{"compound": "Ni5Ba6O15", "space_group": "R32", "system": "(10-10) in-plane biaxial strain of +2%", "method": "HSE", "theoretical VBM–CBM gap [eV]": 2.45}
{"compound": "PbHf6As2", "space_group": "P3", "system": "lattice parameters set to Hf6GeAs2 values", "method": "HSE", "theoretical VBM–CBM gap [eV]": 0.00}
{"compound": "Cu2Ag2EuLaGe4", "space_group": "C222", "system": "lattice parameters set to SrEuAg2Cu2Ge4 values", "method": "GGA-PBEsol", "theoretical VBM–CBM gap [eV]": 0.00}
{"compound": "Nb3B4", "space_group": "Immm", "system": "(100) in-plane biaxial strain of +2%", "method": "HSE12s", "theoretical VBM–CBM gap [eV]": 0.00, "measured": "unstrained Nb3B4 (Immm): band gap 0 eV (metallic, no gap)"}
{"compound": "Zn2HgCd2Te5", "space_group": "I-4m2", "method": "TASK", "theoretical VBM–CBM gap [eV]": 1.59}
{"compound": "C18H8N4O2", "space_group": "P2_1/c", "method": "HSE06+D3(BJ)", "remark": "doubtful: the cell isn't fully relaxed", "theoretical VBM–CBM gap [eV]": 2.70}
{"compound": "Li9NS3", "space_group": "Pm-3m", "method": "HSE", "theoretical VBM–CBM gap [eV]": 3.51}
{"compound": "rhombohedral CdUO4", "method": "mBEEF", "theoretical VBM–CBM gap [eV]": 2.16}